compound, space group, system, method, remark, result
Li₂NaTaS₄, "P4̄2m, No. 111", +4.5% biaxial strain in the (001) plane, DFT (PBEsol), -, theoretical smallest direct gap 3.346 eV
Ge₃Si₄C₇, "R3m, No. 160", -, r2SCAN meta-GGA, -, mean atomic volume 11.0 Å^3/atom
BaAg2SnS2Te2, C2, -, SCAN+rVV10, -, theoretical smallest direct gap 0.667 eV
NiAuAg2, R3m, -, HSE06 hybrid DFT, doubtful, formation enthalpy 0.04 eV/atom